Compound; Symmetry; System; Method; Surface energy [J/m2]
AgCu(110) slab; P4/mmm, #123; 4.1 Å thick film; SevenNet-l3i5 (machine-learned potential); 1.1
BiO3Sr(11-20) slab; R-3, #148; 6.1 Å thick film; GGA-PBEsol; 0.6